Simulation summary

Q: What does r²SCAN+rVV10 give for HfCl4 adsorbed on α-cristobalite SiO2(101) with 2.4 OSiMe3 and 2.4 OH per nm² (coverage 0.61 per nm², intact) (remark: not checked against measurements; distant slab atoms move, so it may depend on the cell's size; one of several forms of this termination)?
A: The adsorption energy (negative if bound) is -0.98 eV.